First-principles data

Calculations on the gas-phase reaction GeMe3(iBu) → GeMe3 + iBu with a collision-limit estimate on PBE0-D3(BJ) (remark: not checked against measurements) yield a log10 of an upper bound on the high-pressure rate constant in s⁻¹ (200 °C) of -14.4, a log10 of an upper bound on the high-pressure rate constant in s⁻¹ (300 °C) of -8.4 and a log10 of an upper bound on the high-pressure rate constant in s⁻¹ (400 °C) of -4.2.

Calculations on gaseous SnCl2(NHMe) (name: dichloro(methylamido)tin) with ωB97M-V//ωB97X-D3(BJ) (remark: not checked against measurements) yield an adiabatic ionization energy of 7.86 eV.

Calculations on an ordered monolayer of the silanetriol C18H40O3Si (O-H* + R-Si(OH)3 → O-Si(OH)2R* + H2O, R = octadecyl) on hydroxylated α-Al2O3(0001), with 15.3 bridging OH per nm² (3.41 molecules per nm², 2 per cell) with BEEF-vdW on rev-vdW-DF2 geometries (remark: not checked against measurements; the silanes aren't cross-linked) yield a reaction energy per molecule (from the uncoated surface and the gas, negative if favourable) of -1.18 eV.

With scalar-relativistic PBE0, we obtain for the isolated neutral Al–Ga diatomic system (lowest state found, impact parameter b = 0, vs. E_cm) (remark: not checked against measurements) a distance of closest approach (at 1000 eV) of 0.4614 Å and a distance of closest approach (at 3000 eV) of 0.307 Å.

With B3LYP-D4/C-PCM, we obtain for the third intermediate in the aqueous cleavage of the Si-N bond of Si(NH2)3-NHSiH3 (a cluster model of silicon nitride) by acetic acid (3 further explicit waters, etchant at 1 mol/L, associative path; at this point: adduct) a Si-N distance (bond to the leaving group) of 1.831 Å.

With transition-state theory on HSE06-D3(BJ)//r2SCAN+rVV10, we obtain for the reaction HfCp2Cl2 → Hf(C5H5)2Cl* + Cl* (opening one of the surface's Si-Si bonds; HfCp2Cl2 = dichlorobis(cyclopentadienyl)hafnium) on Si(100)-(2×1) with H-Si-Si-H surface dimers (one H per dimer atom) (1.18 nm² slab cell, gas phase at 10 Pa) (remark: r2SCAN+rVV10 missed its lab check on sticking probabilities; a lower path may exist; the product can fall back, so it assumes a further step that takes 1 s; the saddle may be that of another motion; with estimated vibrations) a log10 of the net rate per site in s⁻¹, ignoring competing reactions (150 °C) of -19.1, a log10 of the net rate per site in s⁻¹, ignoring competing reactions (250 °C) of -15.8, a log10 of the net rate per site in s⁻¹, ignoring competing reactions (350 °C) of -14.0 and a log10 of the net rate per site in s⁻¹, ignoring competing reactions (450 °C) of -13.9.

With rev-vdW-DF2, we obtain for Pt(MeCp)Me3 adsorbed on bare Ru(0001) (intact molecule, surface coverage 0.99 nm^-2) (remark: the same calculation in r2SCAN+rVV10 missed its lab check; partly dissociated, with a bond stretched by over 18%; at best metastable, as a reacted form is lower in r2SCAN+rVV10) an adsorption energy (negative if bound) of -1.43 eV.

Calculations on the oxygen vacancy near the interface between amorphous Al2O3 and ZnO(11-20) (2.3 Å into the ZnO from interface 1, total charge +1, reaction: H in the O vacancy → the vacancy + H on a nearby anion) with HISS + transition-state theory with a kT/h prefactor (remark: one path at one site in one model; the products have a lower arrangement; not checked against measurements) yield a log10 of the zero-point-corrected reverse rate per second (at 125 °C) of 8.0 and a log10 of the zero-point-corrected reverse rate per second (at 400 °C) of 10.2.

With r²SCAN, we obtain for rock salt Al0.75Sc0.25N with Gd on 12.5% of the cation sites (stress-free, one quasi-random Al30Sc12Gd6N48 cell) (remark: the same calculation in r2SCAN+rVV10 missed its lab check) an energy relative to the wurtzite phase of 253.0 meV per formula unit.

Calculations on single Y atom on free-standing monolayer 1H-MoSe2 with a single Mo vacancy with rev-vdW-DF2 on r2SCAN+rVV10 geometries (remark: not checked against measurements; leaving the opening costs more) yield a barrier to pass through the sheet from its deepest site of 3.97 eV.

Calculations on gaseous W(O)H⁻ (triplet, anion of: hydridooxotungsten) with B2GP-PLYP-D3(BJ)//ωB97X-D3(BJ) (remark: the singlet is spin-contaminated, so the true gap is probably about twice this; spin-contaminated) yield an electronic energy of the singlet relative to the triplet of 0.29 eV.

Calculations on the etch step HBr(g) → Br (on 1 Al) + H (on 1 N) (HBr splitting its H-Br bond, starting over Al and N) on (10-10) face of AlN with no preadsorbed species (0.93 nm² surface cell) with r2SCAN+rVV10 (remark: not checked against measurements) yield a reaction energy (from the separated reactants to the product) of -3.53 eV.

Calculations on the reaction AlH3(N(CH3)3)* → AlH2(N(CH3)3)* + H* on Al/Ni-terminated NiAl(110) precovered with 1.8 (Cp) per nm² (surface cell area 1.64 nm²) with optB88-vdW//rev-vdW-DF2 (remark: the same calculation in rev-vdW-DF2 missed its lab check on clean surfaces' barriers; the clean surface's cell may differ in width) yield an energy of the transition state less that on the clean surface, both relative to the gas of 0.12 eV.

With HSE06 + transition-state theory with r2SCAN prefactors, we obtain for hydrogen interstitial in melt-quenched amorphous InGaZnO4 (270 K/ps) (168-atom supercell, sample 4) (remark: a learned potential made the glass; the activation energy is too high, to judge by measurements; the highest saddle's energy is only estimated) a log10 of the defect's diffusivity in cm²/s (charge +1, at 100 °C) of -20.6, a log10 of the defect's diffusivity in cm²/s (charge +1, at 200 °C) of -16.6, a log10 of the defect's diffusivity in cm²/s (charge +1, at 300 °C) of -14.1 and a log10 of the defect's diffusivity in cm²/s (charge +1, at 400 °C) of -12.3.

With r2SCAN+rVV10, we obtain for Sb-doped m-ZrO2 (P21/c), 18.8 cat% Sb, with 4.69% compensating O vacancies (unstressed, disorder represented by a single Zr26Sb6O61 quasirandom cell) a mean Born effective charge of Sb of 4.14 e, a mean Born effective charge of Zr of 5.40 e and a mean Born effective charge of O of -2.71 e.

Calculations on the reaction Hf* + 4 F* + SiBr4(g) → Hf vacancy + HfF3Br(g) + SiFBr3(g) at a top Hf atom (originally bonded to already come out onto the surface, 6.3 Å from its site, and has 6 F) on F-covered monoclinic HfO2(-111), 18.3 F atoms/nm² (rebuilt surface, 1.31 nm² simulation cell) with r2SCAN+rVV10 (remark: this method missed its lab check on which materials etch; the surface has many rebuilt forms, and lower ones may exist; the surface is metastable, as it has a lower form) yield an overall reaction energy per atom removed of 2.48 eV.